AuNp(PO4)2 [P-1]
functional: DFT (r2SCAN)
conduction-band density-of-states effective mass: 6.8 m_e
NC (300 K): 4.4e+20 cm^-3
spacing of the two lowest conduction bands in the spin channel of the CBM: 0.01 eV
exchange splitting between the conduction band minima of the two spin channels: 0.65 eV
hole eff. mass: 21 m_e
hole DOS effective mass: 19 m_e

C16H19CrS2 [P-1]
functional: r2SCAN+rVV10
conduction-band density-of-states effective mass: 5.8 m_e
NC (300 K): 3.5e+20 cm^-3
spacing of the two lowest conduction bands in the spin channel of the CBM: 0.06 eV
hole DOS effective mass: 19 m_e
valence band effective density of states Nv at 300 K: 2e+21 cm^-3
VB1–VB2 splitting in the spin channel of the VBM: 0.26 eV

CH3Cl3Sn [Pnma]
functional: r2SCAN+rVV10
conduction-band density-of-states effective mass: 0.74 m_e
NC (300 K): 1.6e+19 cm^-3
energy difference between the first and second conduction bands: 0.38 eV
hole eff. mass: 2.3 m_e
hole DOS effective mass: 4.4 m_e
valence band effective density of states Nv at 300 K: 2.3e+20 cm^-3

C11H21N2O5P [P21]
functional: r2SCAN+rVV10
conduction-band density-of-states effective mass: 13 m_e
NC (300 K): 1.2e+21 cm^-3
energy difference between the first and second conduction bands: 0.00 eV
hole eff. mass: 23 m_e
hole DOS effective mass: 12 m_e
valence band effective density of states Nv at 300 K: 9.9e+20 cm^-3

K2LiNp2S6 [C2/m]
functional: r2SCAN+rVV10
conduction-band density-of-states effective mass: 5.7 m_e
NC (300 K): 3.4e+20 cm^-3
spacing of the two lowest conduction bands in the spin channel of the CBM: 0.10 eV
hole eff. mass: 3.3 m_e
hole DOS effective mass: 4.7 m_e
valence band effective density of states Nv at 300 K: 2.6e+20 cm^-3

Tl3Mg2USe6 [C2/m]
functional: r2SCAN+rVV10
conduction-band density-of-states effective mass: 6.1 m_e
NC (300 K): 3.8e+20 cm^-3
spacing of the two lowest conduction bands in the spin channel of the CBM: 0.02 eV
hole eff. mass: 0.95 m_e
hole DOS effective mass: 1.5 m_e
valence band effective density of states Nv at 300 K: 4.4e+19 cm^-3

C7H12O10PbS [P-1]
functional: r2SCAN+rVV10
conduction-band density-of-states effective mass: 4.4 m_e
NC (300 K): 2.4e+20 cm^-3
energy difference between the first and second conduction bands: 0.24 eV
hole eff. mass: 7.6 m_e
hole DOS effective mass: 7.6 m_e
valence band effective density of states Nv at 300 K: 5.3e+20 cm^-3

MnInCrS4 [Imma]
functional: DFT (r2SCAN)
conduction-band density-of-states effective mass: 1.2 m_e
NC (300 K): 3.5e+19 cm^-3
spacing of the two lowest conduction bands in the spin channel of the CBM: 0.00 eV
hole eff. mass: 0.91 m_e
hole DOS effective mass: 1.6 m_e
valence band effective density of states Nv at 300 K: 5.2e+19 cm^-3

Li7OF5 [Cmcm]
functional: DFT (r2SCAN)
conduction-band density-of-states effective mass: 1.0 m_e
NC (300 K): 2.6e+19 cm^-3
energy difference between the first and second conduction bands: 0.00 eV
hole eff. mass: 1.7 m_e
hole DOS effective mass: 9.6 m_e
valence band effective density of states Nv at 300 K: 7.5e+20 cm^-3

CH5NaO6P2 [P21/c]
functional: r2SCAN+rVV10
conduction-band density-of-states effective mass: 0.54 m_e
NC (300 K): 9.9e+18 cm^-3
energy difference between the first and second conduction bands: 1.09 eV
hole eff. mass: 6.9 m_e
hole DOS effective mass: 11 m_e
valence band effective density of states Nv at 300 K: 9.3e+20 cm^-3

PbAl2I2Br6 [C2/m]
functional: r2SCAN+rVV10
conduction-band density-of-states effective mass: 1.0 m_e
NC (300 K): 2.5e+19 cm^-3
energy difference between the first and second conduction bands: 0.45 eV
hole eff. mass: 4.4 m_e
hole DOS effective mass: 11 m_e
valence band effective density of states Nv at 300 K: 9.3e+20 cm^-3

RbSr(CO3)F [P-6m2]
functional: DFT (r2SCAN)
conduction-band density-of-states effective mass: 0.58 m_e
NC (300 K): 1.1e+19 cm^-3
energy difference between the first and second conduction bands: 1.85 eV
hole eff. mass: 2.2 m_e
hole DOS effective mass: 5.2 m_e
valence band effective density of states Nv at 300 K: 3e+20 cm^-3

C8H4Br6 [C2/c]
functional: r2SCAN+rVV10
conduction-band density-of-states effective mass: 5.8 m_e
NC (300 K): 3.5e+20 cm^-3
energy difference between the first and second conduction bands: 0.00 eV
hole eff. mass: 3.9 m_e
hole DOS effective mass: 4.0 m_e
valence band effective density of states Nv at 300 K: 2e+20 cm^-3

Cr3Ti3Nb2O16 [P1]
functional: r2SCAN+U
conduction-band density-of-states effective mass: 6.4 m_e
NC (300 K): 4e+20 cm^-3
spacing of the two lowest conduction bands in the spin channel of the CBM: 1.67 eV
exchange splitting between the conduction band minima of the two spin channels: 1.58 eV
hole eff. mass: 6.3 m_e
hole DOS effective mass: 3.8 m_e

Ba4Tc3O10 [I4/mmm]
functional: DFT (r2SCAN)
conduction-band density-of-states effective mass: 1.4 m_e
NC (300 K): 4.2e+19 cm^-3
spacing of the two lowest conduction bands in the spin channel of the CBM: 0.00 eV
hole eff. mass: 2.3 m_e
hole DOS effective mass: 3.0 m_e
valence band effective density of states Nv at 300 K: 1.3e+20 cm^-3

Cd5(BO3)3F [Cm]
functional: DFT (r2SCAN)
conduction-band density-of-states effective mass: 0.39 m_e
NC (300 K): 6.1e+18 cm^-3
energy difference between the first and second conduction bands: 2.59 eV
hole eff. mass: 9.5 m_e
hole DOS effective mass: 14 m_e
valence band effective density of states Nv at 300 K: 1.4e+21 cm^-3

Pb2Pa2S7 [Imm2]
functional: DFT (r2SCAN)
conduction-band density-of-states effective mass: 16 m_e
NC (300 K): 1.7e+21 cm^-3
energy difference between the first and second conduction bands: 0.01 eV
hole eff. mass: 0.50 m_e
hole DOS effective mass: 1.1 m_e
valence band effective density of states Nv at 300 K: 2.7e+19 cm^-3

NpOF3 [C2/m]
functional: r2SCAN+rVV10
conduction-band density-of-states effective mass: 18 m_e
NC (300 K): 1.9e+21 cm^-3
spacing of the two lowest conduction bands in the spin channel of the CBM: 0.06 eV
exchange splitting between the conduction band minima of the two spin channels: 0.50 eV
hole eff. mass: 13 m_e
hole DOS effective mass: 8.5 m_e

Ba4Co2S4I5 [I4/m]
functional: r2SCAN+rVV10
conduction-band density-of-states effective mass: 6.8 m_e
NC (300 K): 4.4e+20 cm^-3
spacing of the two lowest conduction bands in the spin channel of the CBM: 0.26 eV
exchange splitting between the conduction band minima of the two spin channels: 0.49 eV
hole eff. mass: 3.0 m_e
hole DOS effective mass: 4.2 m_e

Ba6RhP2Cl3 [C2/m]
functional: r2SCAN+rVV10
conduction-band density-of-states effective mass: 4.9 m_e
NC (300 K): 2.8e+20 cm^-3
energy difference between the first and second conduction bands: 0.06 eV
hole eff. mass: 6.8 m_e
hole DOS effective mass: 13 m_e
valence band effective density of states Nv at 300 K: 1.1e+21 cm^-3

Na2LiGdI6 [C2]
functional: r2SCAN+rVV10
conduction-band density-of-states effective mass: 30 m_e
NC (300 K): 4.1e+21 cm^-3
spacing of the two lowest conduction bands in the spin channel of the CBM: 0.03 eV
exchange splitting between the conduction band minima of the two spin channels: 0.77 eV
hole eff. mass: 1.8 m_e
hole DOS effective mass: 2.5 m_e

Hg2CrF8 [C2/m]
functional: r2SCAN+U+rVV10
conduction-band density-of-states effective mass: 7.7 m_e
NC (300 K): 5.4e+20 cm^-3
spacing of the two lowest conduction bands in the spin channel of the CBM: 1.39 eV
exchange splitting between the conduction band minima of the two spin channels: 1.17 eV
hole eff. mass: 2.8 m_e
hole DOS effective mass: 5.9 m_e

C12H8Br2N4Ni [Fdd2]
functional: r2SCAN+rVV10
conduction-band density-of-states effective mass: 6.8 m_e
NC (300 K): 4.5e+20 cm^-3
spacing of the two lowest conduction bands in the spin channel of the CBM: 0.00 eV
exchange splitting between the conduction band minima of the two spin channels: 0.07 eV
hole eff. mass: 1.2 m_e
hole DOS effective mass: 2.6 m_e

Sr2CoScO5 [P21]
functional: r2SCAN+U
conduction-band density-of-states effective mass: 22 m_e
NC (300 K): 2.5e+21 cm^-3
spacing of the two lowest conduction bands in the spin channel of the CBM: 0.00 eV
hole eff. mass: 10 m_e
hole DOS effective mass: 16 m_e
valence band effective density of states Nv at 300 K: 1.5e+21 cm^-3